DFT results

compound, case, method, remark, log10 of the uptake rate on TiN(100) over that on SiO₂ at 250 °C
uncovered TiN(100) compared with amorphous SiO₂ having an OH density of 4.1 nm⁻², "initial uptake of MoCl5 after the inhibitor aniline (100 Pa; a full layer wherever it stays), p_precursor = 10 Pa", transition-state theory on rev-vdW-DF2//r2SCAN+rVV10 (no better than guessing on published processes), "this method missed its lab check on sticking probabilities; first steps on ideal surfaces, not a film's selectivity; one patch of a glass that a learned potential made; the slab has a lower form; this approach missed its lab check on selectivity; uptake on SiO2 may be too low; uptake on TiN(100) is rough", -9.9